Compound  Space group  Method  Calculated direct band gap [eV]
CaHgZn<sub>2</sub>Te<sub>4</sub>  #82  r2SCAN+SOC  0.909